Computed values

compound, symmetry, functional, remark, TO phonon frequency at Γ [cm⁻¹], measured
monoclinic GaTe, C2/m, PBEsol, the highest polar mode's, 270, -
γ-CuBr, -, BLYP, -, 93.7, "zone-centre TO phonon = 128 cm⁻¹ (zincblende, k = 0)"
monoclinic perovskite BiMnO3, C2/c, r²SCAN+U, the highest polar mode's, 588, -
LiH, Fm-3m, RPBE, -, 551, "zone-centre TO phonon = 590 cm⁻¹ (6Li isotope, infrared reflectivity)"
tetragonal Na3PS4, P-421c, RPBE, the highest polar mode's, 533, -
ZrSnS3, Pnma, PBE, the highest polar mode's, 319, -
altaite (PbTe), -, HSE06, too near zero to be told from an imaginary frequency, 14.1, zone-centre TO phonon = 31 cm⁻¹ (NaCl structure)
rock salt LaS, Fm-3m, HSE06+D3, -, 286, -